Task: estimate the HSE result for monoclinic Al2Zr2Se3S3 (space group Pm).
Answer: computed energy band gap 0.00 eV